Calculated properties

| Compound | Space group | Case | Method | Remark | Result |
|---|---|---|---|---|---|
| α-cristobalite SiO2(101) with 4.9 single silanols per nm² | - | C atom (in C2H6Ga; bonded to 2 H, C and Ga) of the adsorbed product of the step O-GaEt2* → O-GaHEt* + CH2=CH2 (earlier: GaEt3 binds at O-H and loses Et as C2H6), coverage 0.61 per nm² | r2SCAN ΔSCF on r2SCAN+rVV10 geometries | its lab check passed, but had no case like this; the product may have lower forms | C 1s core ionization energy (relative to the vacuum level of the surface with no adsorbate, calibrated using one experimental peak) 289.53 eV |
| the reaction SiH2Cl2* → SiH2Cl* + Cl* on Si-terminated TaSi2(10-12) precovered with 7.9 CH3 per nm² | - | 1.53 nm² cell | optB88-vdW//rev-vdW-DF2 | the same calculation in rev-vdW-DF2 missed its lab check on clean surfaces' barriers; the surface itself rearranges; an adsorbed state may be short-lived; it may split as it lands; the layer has a lower arrangement that the search missed; the layer rearranges into a higher form than its reference, and a lower one may exist; the barrier may be far too high, as the top wasn't joined to the reactant; no saddle, as the path falls straight to the products; further bonds break past the saddle | E_max(proposed path) − E(adsorbed reactant) 2.45 eV |
| Co | P63/mmc | under a constant hydrostatic tension of 2 GPa, in shear on (0001) along [1-100], other stresses relaxed, stress and strain counted from the hydrostatic state | DFT-PBEsol | - | ΔH_strain at 14% shear strain 47.8 meV atom⁻¹ |
| bare MgO (100) substrate | - | surface Mg atom (bonded to 4 O, and to 2 F of the adsorbate; level with the adsorbate-free surface's top heavy atom; one of 2 alike) beside reacted hexafluorobutadiene (split into C4F5 (on Mg and O) and F (on Mg)), surface coverage 0.71 nm⁻² | r2SCAN ΔSCF on r2SCAN+rVV10 geometries | its lab check passed, but had no case like this; its calibration, in a metal, may not carry over; other products may be lower | Mg 2p3/2 core ionization energy (relative to the vacuum level of the surface with no adsorbate, calibrated using one experimental peak) 54.20 eV |
| reaction 3 Al(CH3CH(CH2)CH3)3(g) + Ni(CH2CHCH2)2(g) → NiAl(s) + 2 Al(CH3CH(CH2)CH3)2(CH2CHCH2)(g) + 5 CH3C(CH2)CH3(g) + 5/2 H2(g) | - | - | optB88-vdW//rev-vdW-DF2 | this method missed its lab check, putting depositions too far uphill | E_elec(products) − E_elec(reactants) 1.51 eV; Δ_rG at 200 °C, p_i = 1 bar for every gas -3.06 eV; Δ_rG at 300 °C, p_i = 1 bar for every gas -3.87 eV; Δ_rG at 400 °C, p_i = 1 bar for every gas -4.69 eV |
| Rh(100) slab, initially bare, with Cl surface coverage of 20.9 atoms per square nanometre | - | reaction 1/2 Cl2(g) → Cl(surface), surface unit cell of 1.15 nm² | rev-vdW-DF2//r2SCAN+rVV10 | r2SCAN+rVV10 missed its lab check; a rebuilt layer, which a real surface needn't reach; r2SCAN+rVV10's magnetism here may be an artefact | coverage-averaged reaction energy, 0 → this coverage -1.18 eV; incremental reaction energy, averaged from 13.9 per nm² up to this coverage -0.65 eV |
| a-Ga-Zn-O (cation ratio Ga:Zn = 1:1) | - | Zn atom (bonded to 4 O; 3.80 Å from the defect) at an O vacancy (charge 0; the missing O was bonded to 2 Ga and 1 Zn; nearest metals Ga at 1.7 Å, Zn at 1.9 Å, Ga at 2.9 Å, Ga at 3.0 Å and Ga at 3.6 Å) | DFT (r2SCAN) | such values missed their lab check; a learned potential made the glass; includes a lasting rearrangement of the glass | C_Q (e²qQ/h) of ⁶⁷Zn 10.9 MHz; EFG tensor asymmetry 0.30 |
| Sigma 3 (111)[1-10] symmetric tilt grain boundary in RuAl of CsCl type | - | pulled perpendicular to the grain boundary at fixed cross-section and 0 K, 28-site bicrystal cell, 4.2 Å across at minimum, grains 12 Å thick, energy cutoff of 450 eV | RPBE | not checked against measurements; usually a few % past an instability | ideal tensile strength (maximum normal stress) 25.0 GPa |
| tetragonal (P42/nmc) HfO2 with Tm on 12.5% of the cation sites and compensating vacancies on 3.12% of the O sites | - | stress-free, one quasi-random Hf28Tm4O62 cell | DFT (LDA) | the same calculation in r2SCAN+rVV10 missed its lab check; the tetragonal cell is distorted, and is tetragonal only on average | total energy relative to the ferroelectric orthorhombic phase (Pca21) -22.1 meV per formula unit |
| SiHCl3* → SiHCl2* + Cl* over Si-terminated CoSi2(111) in the presence of 6.3 CH2CHCH2 per nm² | - | 1.12 nm² surface supercell | r2SCAN+rVV10//rev-vdW-DF2 | not checked against measurements; the surface itself rearranges; the layer rearranges into a higher form than its reference, and a lower one may exist; an adsorbed state may be short-lived; the search may have missed a lower arrangement of the layer | reaction energy with each species adsorbed separately 1.61 eV |
| bare Au(111) | - | ordered monolayer of the alcohol C8H18O (R-OH → RO* + ½ H2, R = octyl), 3.92 molecules per nm², 2 per cell | rev-vdW-DF2 | not checked against measurements; without the herringbone reconstruction | energy of reaction per attached molecule starting from the unfunctionalised substrate and the gas (negative if downhill) 0.29 eV; SAM formation energy per area vs the unfunctionalized surface and gas-phase precursor (favorable when negative) 1.1 eV/nm²; surface work function prior to functionalisation 5.49 eV |
| added germanium atom in amorphous SiO2 with OH/Si = 1/6 | - | charge: 0, configurational average over supercells | DFT (r2SCAN) | the glass is a bond-switching model | Q_Bader(Ge) at the saddle point of the migration path 0.88 e; net spin moment at the migration saddle point 0.0 Bohr magnetons; distance from Ge to its nearest atom at the transition state of migration 1.80 angstrom; network deformation energy of the glass in the activated state of the diffusion hop 5.27 eV |
| hexagonal gallium nitride | - | Re_{Ga}, charge +3, spin 1/2, about Cs symmetry, nucleus: N with 1 Re at 1.86 Å and 3 Ga at 2.06 to 2.14 Å, 1.86 Å from the atom with the most spin | r2SCAN on HSE06 geometries | - | atomic spin population (Voronoi partitioning) 0.042 electrons |
| P(CH3)2 adsorbed on Al/Cu-terminated θ-CuAl2(101) | - | - | rev-vdW-DF2 | - | shortest P–Cu bond length between adsorbate and surface 2.25 angstrom; shortest P–Al bond length between adsorbate and surface 2.35 angstrom; C–H bond length in the adsorbate 1.10 angstrom; C–P bond length in the adsorbate 1.84 angstrom |
| reaction Ir(C2H4)2Cp(g) + 11/4 O3(g) → Ir(s) + 3/4 CpH(g) + 2 C2H4(g) + 5/4 CO2(g) + 11/4 O2(g) + 1/4 H2O(g) | - | - | ωB97M-V with measured sublimation enthalpies | this method missed its lab check | reaction enthalpy ΔH at T = 298 K -11.07 eV |
| molybdenum monocarbide (MoC) | P-6m2, no. 187 | Ag diffusion by exchange with a vacancy, substituting for C, as a complex with a vacant C site | RPBE on r2SCAN geometries | not checked against measurements; the host rearranges differently round the pair and the lone vacancy | solute–vacancy binding energy (positive = attractive) 0.68 eV |
| cleavage of adsorbed SiCl4 to adsorbed SiCl3 plus adsorbed Cl on Ru/Si-terminated CsCl-type RuSi(110) precovered to 6.2 CO per nm² | - | 0.97 nm² surface supercell | rev-vdW-DF2 | DFT didn't follow the whole path | d_TS(Si-Cl), breaking bond 2.26 angstrom; imaginary frequency of the transition state (magnitude, rigid slab) 79 cm^-1; Q_ads^TS (Bader, net) -0.31 e; ZPVE correction to the forward barrier height -0.02 eV |
| yttrium- and titanium-doped HfO2 in the nonpolar Pbcn o-phase (12.5% and 6.25% of cation sites, respectively) with a compensating oxygen deficiency of 3.12% of the O sites | - | zero stress, one Hf26Y4Ti2O62 special quasirandom structure (SQS) | r2SCAN+rVV10 | - | effective CN of Y 5.8; mean interatomic distance from Y to its bonded neighbors 2.250 angstrom; effective CN of Hf 5.6; mean interatomic distance from Hf to its bonded neighbors 2.073 angstrom; effective CN of Ti 4.6; mean interatomic distance from Ti to its bonded neighbors 1.908 angstrom |
| bare (010) surface of β-Ga2O3 | - | reaction Ga* + 3 HCl(g) + 2 PEt3(g) → Ga vacancy holding 3 H + GaCl3(PEt3)2(g) at a top Ga atom (originally bonded to 3 O), surface unit cell of 1.37 nm² | ωB97M-V//r2SCAN+rVV10 | not checked against measurements; the surface is metastable, as it has a lower form | ΔE_overall per atom removed -6.18 eV |
| B3 aluminum arsenide | - | Be_{Al}-Si_{Al} pair, charge 0, Cs symmetry, local vibrational mode: the highest of 3 | DFT (r2SCAN) | - | harmonic frequency ω 473 cm^-1; harmonic frequency calculated in the 64-atom host supercell with one k-point 486 cm^-1 |
| (0001) face of beta-Si3N4 carrying 6.0 NH2 sites and 6.0 NH sites per nm² | - | band of the antisymmetric C-H stretch of CH3 bonded to N (the lower in wavenumber of 2 such; 2 modes per cell) at the reacting site before the step N-Hf(NH2)(NEtMe)2* + NH3 → N-Hf(NH2)2(NEtMe)* + HNEtMe (earlier: Hf(NEtMe)4 binds at N-H and loses NEtMe as HNEtMe, then NH3 replaces the grafted group's NEtMe with NH2, releasing HNEtMe), 1.5 nm² supercell | r2SCAN+rVV10 | such values missed their lab check in r2SCAN+rVV10 | intensity-weighted harmonic frequency ΣI_iω_i/ΣI_i 2947 cm^-1; anharmonic frequency (Morse estimate) 2812 cm^-1; harmonic frequency of the deuterated isotopologue (D replacing H) 2180 cm^-1 |
| Mo substitution for Si at the (113) TB of C54 TiSi2 | - | one impurity atom per 0.72 nm², a being the shortest cell edge and c the longest | RPBE | not checked against measurements | energy of the solute at its most stable segregation site minus that on a substitutional site in bulk TiSi2 -1.76 eV |
| pristine Mo(110) | - | band of the rock of CH3 bonded to Al (the lower in wavenumber of 2 such; one mode per cell) at the reacting site after the step AlHMe2 → AlMe2* + H*, 1.1 nm² supercell | DFT-PBEsol | not checked against measurements; the product may have lower forms | absolute IR intensity A per cell (E-field perpendicular to the surface) 0.1 km/mol |
| initially bare Si(100), with buckled dimers (p(2×2)), after adsorbing 6.8 S per nm² | - | reaction S(g) → S(surface), 1.18 nm² cell | r2SCAN+rVV10 | this method missed its lab check on metals; a rebuilt layer, which a real surface needn't reach | coverage-averaged reaction energy, 0 → this coverage -4.93 eV |
| an As dangling bond (backed by three Ga) with added Cl near the interface of HfO2 on GaAs(110) | - | 1.1 Å into the GaAs from interface 2, the lower (110) face of GaAs against HfO2 | TASK | one site in one model; one charge is only metastable; a lower structure may be missing; the passivant also bonds to other atoms; the passivant doesn't stay bonded at the defect; the defect moves or rebonds away from this site; a nearby site is lower; a lower state of another sort isn't counted; its depth differs with its charge; the same calculation in HSE06 missed its lab check | thermodynamic charge transition level ε(0/-1) referenced to the GaAs valence band maximum -0.50 eV |
| lanthanum and yttrium co-doped monoclinic HfO2 (P21/c) on 3.12% and 3.12% of cation sites respectively, with 1.56% of O sites vacant for charge compensation | - | zero stress, one Hf30LaYO63 special quasirandom structure (SQS) | DFT (r2SCAN) | not checked against measurements | total energy relative to the ferroelectric orthorhombic phase (Pca21) -41.7 meV per formula unit |
| amorphous In-Ga-Zn oxide (In:Ga:Zn = 2:3:1) | - | In atom (bonded to 6 O; 3.78 Å from the defect) at an O vacancy holding one H (charge +1; as H on metal; the missing O was bonded to 2 In and 2 Ga; nearest metals In at 2.1 Å, Ga at 2.2 Å, Ga at 2.4 Å, In at 2.5 Å and Zn at 2.9 Å) | LAK on r2SCAN geometries | such values missed their lab check, which had only other elements; a learned potential made the glass | ¹¹⁵In NMR quadrupolar coupling parameter C_Q -131 MHz |
| copper (Cu) | Fm-3m, no. 225 | ordered substitutional alloy with Ru occupying 1/16 of the Cu sites, Cu15Ru (neutral, Im-3m), loaded in tension along [110] with the transverse and shear stresses relaxed | DFT (r2SCAN) | not checked against measurements; run without spin, though a magnetic state lies lower at the highest stress; earlier instabilities weren't tested | ideal tensile strength (first maximum of the true stress) 5.20 GPa; engineering strain corresponding to the ideal tensile strength 6.8 %; change in ideal tensile strength relative to the pure host -4.2 % |
| diffusion of the pair of substitutional P and a vacancy on Si sites along the (103)[010] symmetric tilt grain boundary in C11b MoSi2 | - | - | DFT-PBEsol | not checked against measurements | barrier height for diffusive migration along [010] 1.70 eV; barrier height for diffusive migration along [-301] 2.12 eV; excess migration barrier over bulk for the easiest direction 0.88 eV; migration barrier in the easiest direction minus the bulk's, plus the segregation energy -0.51 eV |
| a bilayer of ZrSSe (S-Zr-Se from the bottom) on ZrSe2 in AbC AcB stacking | - | sites lettered from the bottom, anions in capitals, strained to a common lattice | r2SCAN+rVV10 | not checked against measurements | valence-band maximum (VBM) at Γ vs. vacuum above the slab -5.976 eV; layer 1 character of the valence-band maximum (bottom layer = 1) 99 %; layer 2 character of the valence-band maximum (bottom layer = 1) 1 %; conduction band minimum at M relative to the top vacuum level -5.244 eV; layer-resolved CBM weight (layer 1, numbered bottom to top) 91 %; layer-resolved CBM weight (layer 2, numbered bottom to top) 9 % |
| the aqueous cleavage of the Sn-O bond of Sn(OH)3-OSi(OH)3 (a cluster model of a silicate of Sn) by HF2⁻ | - | 3 further explicit waters, etchant at 1 mol/L, an alternative to the lowest path found, a path on which the metal first binds the new group | ωB97M-V/SMD//B3LYP-D4 | this method missed its lab check; the metal has fewer neighbors than in many solids, so may react far more easily than its film; the metal may hold too few waters; ωB97M-V's barriers on metals are below measured ones; forms with a further bridge, which can be much lower, were left out | ΔG‡ at 25 °C (maximum rise in G from the reactants or any prior minimum) 48.4 kJ/mol |
| Ge(110) surface with each topmost Ge atom bonded to one H atom | - | etch step (*Ge)(*GeH)2GeCl + HF(g) → (*Ge)(*GeH)GeClF + *GeH2 (HF breaking the Ge-Ge chain bond), 1.36 nm² supercell | r2SCAN+rVV10 | - | change in surface-normal dipole per cell at the TS vs. the pre-reaction surface (outward positive) -0.19 e Å; net charge on the reacting F atom at the transition state from Hirshfeld population analysis -0.23 e; net charge on the reacting H atom at the transition state from Hirshfeld population analysis 0.00 e; μ_⊥(products adsorbed) − μ_⊥(initial surface) per cell, positive toward the vacuum -0.13 e Å |